| formula | symmetry | case | functional | e²qQ for Os [mm/s] | electric field gradient V_zz at Os [×10²¹ V/m²] | η_Q(Os) |
|---|---|---|---|---|---|---|
| CeOs2B2 | Fddd | Mössbauer signal from 189Os nuclei | r2SCAN | 25.27 | 35.5 | 0.44 |